GGA-PBEsol predicts that the (100) surface plane of orthorhombic Cu2GeSe2Te (Imm2, #44) (4.0 Å thick film) has a surface energy σ of 0.35 J m⁻².
HISS gives the (010) surface plane of orthorhombic KNaPdS2 (Cmc21, #36) (16.5 Å thick film) a calculated electronic band gap of 1.77 eV.
r²SCAN predicts that tetragonal Nb5Ir4Rh (P4/mmm, #123) has a formation energy per atom of -0.56 eV per atom.
r2SCAN+SOC predicts that a neutral H interstitial in orthorhombic TiNbMo6 (Amm2, #38) (32-atom host supercell) has a density of states within about 0.4 eV of the Fermi energy of 0.570 states/eV per atom.
DFT-LDA predicts that monoclinic BaSrIn4O8 (Pm, #6) (remark: doubtful: it includes the strain energy of another functional's geometry) has a formation energy per atom of -2.22 eV per atom.
MS0 gives neutral K on the Rb site in trigonal RbKCd2As2 (P-3m1, #164) (24 atoms per supercell, pure elements as reference) an E_form of 0.01 eV.
HSE predicts that the (11-20) surface plane of rhombohedral Mg2Sc2Pt3 (R-3m, #166) (9.1 Å thick film) has a calculated electronic band gap of 0.00 eV.
GGA-PBEsol predicts that the (100) surface of Zr2AuGe2 (P4/mbm) (13.6 Å film) has an E_vac − EF of 3.57 eV.
SCAN predicts that a Zr-for-Sc substitution (6-fold site) in rhombohedral Sc7Cl12 (R-3, #148) (1/14 substitution) (remark: doubtful: it includes the strain energy of another functional's geometry) has a substitution energy E_sub of 1.38 eV.
HSE predicts that neutral Hg on the Zn site (site 4 of 5) in trigonal HgZn5S6 (P3m1, #156) (48-atom host supercell) has a calculated width of the largest electronic gap close to EF of 2.067 eV and a calculated energy separation between the highest filled and lowest empty states of 2.067 eV.
AM05 predicts that the (010) surface plane of monoclinic PbSbO2I (P21/m, #11) (10.6 Å thick film) has a surface energy σ of 0.34 J m⁻².
GGA-PBEsol gives Hf3NbRh12 (Im-3m) an atomic volume of 14.6 Å^3/atom.